BaHfSb2O8 in C2/m; HSE06; effective mass of electrons: 0.48 m_e